DFT results

We ran r2SCAN meta-GGA on tetragonal MnPd$_{5}$Sn (space group #123) and found that its shear modulus G is 47.4 GPa, its Young's modulus is 128 GPa, its Poisson's ratio is 0.35, its mass density is 10.1 g/cm^3, its incompressibility K is 144 GPa and its universal anisotropy is 1.7.

We ran r2SCAN meta-GGA on monoclinic AcFeN$_{3}$ (space group #12) and found that its average net Bader charge per Fe atom is 0.73 e, its average net Bader charge per Ac atom is 2.09 e and its average net Bader charge per N atom is -0.94 e.

We ran r²SCAN+rVV10 on Cs3GaSe3 (space group P21/c) and found that its V$_{zz}$(Ga) is 4.99 ×10²¹ V/m², its EFG asymmetry parameter η at the Ga site is 0.51, its abs(C$_{Q}$) for Ga is 20.6 MHz and its max. NQR freq. (Ga) is 10.7 MHz.

We ran r²SCAN+rVV10 shifted to the HSE06 gap on rhombohedral Ag$_{3}$Bi$_{3}$TiSe$_{8}$ (space group #166) and found that its refractive index in the long-wavelength limit is 4.23, its high-frequency dielectric constant is 17.9, its index of refraction at 589 nm is 4.39, its birefringence Δn at long wavelengths is 0.765, its refractive-index anisotropy at 589 nm is 0.269 and its direct-transition absorption onset at α = 1 × 10⁴ cm⁻¹ is 1.01 eV.

We ran r2SCAN meta-GGA on tetragonal Sr$_{2}$Ni$_{3}$GaGe$_{4}$ (space group #115) and found that its unscreened Drude plasma energy is 4.58 eV, its unscreened plasma energy (minimum over polarisation directions) is 3.32 eV, its lowest volume plasmon energy E$_{p}$ is 14.40 eV, its −ε$_{1}$/ε$_{2}$ at 633 nm is 0.31, its total solar absorptance of an opaque surface is 42 % and its fraction of daylight transmitted by a 10-nm-thick film is 39 %.

When KNa2TlCl6 (space group R3) is calculated with r²SCAN+rVV10, the average net Bader charge per K atom is 0.86 e, the average net Bader charge per Na atom is 0.88 e, the average net Bader charge per Tl atom is 1.41 e and the average net Bader charge per Cl atom is -0.67 e.

We ran r2SCAN meta-GGA on Mn (space group Im-3m) and found that its spectral reflectance R(λ) at 450 nm is 30 %, its spectral reflectance R(λ) at 550 nm is 36 %, its spectral reflectance R(λ) at 633 nm is 33 % and its spectral reflectance R(λ) at 650 nm is 31 %.

When rhombohedral Sc$_{2}$NbFe$_{9}$ (space group #166) is calculated with r2SCAN meta-GGA, the Fe–Fe nearest-neighbor distance is 2.43 angstrom, the distance between the nearest niobium and iron atoms is 2.83 angstrom and the distance between the nearest scandium and iron atoms is 2.83 angstrom.

We ran r²SCAN+rVV10 on monoclinic C$_{12}$H$_{12}$CuN$_{2}$O$_{6}$S (space group #15) and found that its 2p orbital population per N atom (occupied states) is 3.6, its nitrogen 2p band centre (filled states only, valence band top at zero) is -5.22 eV, its 1s orbital population per H atom (occupied states) is 0.6, its hydrogen 1s band centre (filled states only, valence band top at zero) is -6.44 eV, its 3d orbital population per Cu atom (occupied states) is 9.2 and its copper 3d band centre (filled states only, valence band top at zero) is -1.87 eV.

We ran r2SCAN meta-GGA on recoil-free γ-ray resonance absorption by iridium-193 in monoclinic Hf$_{4}$Ni$_{3}$Ir (space group #6) and found that its Ir isomer shift relative to Ir metal is 2.62 mm/s.

When tetragonal V$_{3}$CoRu$_{2}$ (space group #123) is calculated with r2SCAN meta-GGA, the electronic DOS at the Fermi energy is 0.84 per eV per atom.

We ran r2SCAN meta-GGA on Yb2TcH6 (space group Fm-3m) and found that its average net Bader charge per Yb atom is 1.66 e, its average net Bader charge per Tc atom is 0.00 e and its average net Bader charge per H atom is -0.55 e.